Simulation summary

Crystal; Space group; Case; Functional; Remark; Quasiparticle mass enhancement factor m*/mb
Rh4SmLaSi4; Cmmm, #65; (010)-plane biaxial strain: -0.5%; PBEsol+DMFT; -; 1.041
Ni2Ca2O5; P4/mmm, #123; (110)-plane biaxial strain: +3.6%; PBEsol+DMFT; doubtful: differences from other cells or methods may come from unequal k-meshes, smearings or other settings; 3.218